orthorhombic MnAlF7 in C2221 was studied in r²SCAN+U, where its modulus of rigidity equals 34 GPa and its Young's modulus of elasticity equals 80 GPa.

Within r2SCAN meta-GGA, monoclinic LaSc2N3 in Pm is found to have a magnetic moment of 0.00 Bohr magnetons per atom.

orthorhombic Ca2SnS4 in Fdd2 was studied in DD-r²SCANH with spin-orbit coupling, where its energy by which the lowest direct gap exceeds the band gap with the DD-r2SCANH functional equals 0.14 eV.

hexagonal W2Ni3B in P63/mmc was studied in r2SCAN meta-GGA, where its formation enthalpy equals -0.02 eV atom⁻¹.

Within r2SCAN meta-GGA, orthorhombic SrMnN in Cmcm is found to have a mass density of 4.15 g/cm³, a decomposition energy (negative if stable) of 129 meV/atom, a cohesive energy (E_coh) of 3.83 eV atom⁻¹ and a density of states at the Fermi level of 0.51 per eV per atom.

Within r2SCAN meta-GGA, trigonal Al3B in P-3 is found to have an atomic volume of 13.9 A^3/atom.

Within r2SCAN meta-GGA, monoclinic Ba4CuInBi4 in P21/c is found to have a formation enthalpy of -0.89 eV atom⁻¹.

Within r²SCAN+rVV10, monoclinic Ga3S7 in Cm is found to have a calculated electronic band gap of 1.13 eV.